{"compound": "Mo2V2S5Se3", "space_group": "P1", "system": "In substituting for Mo (next to 3 S and 3 Se), 1 in 4", "method": "r2SCAN+D3(BJ)", "length of lattice vector a [Å]": 3.255, "length of lattice vector b [Å]": 5.706, "lattice parameter c [Å]": 12.87, "average distance from the impurity site to the 6 nearest atoms [Å]": 2.622, "volume change per atom [%]": 4.461}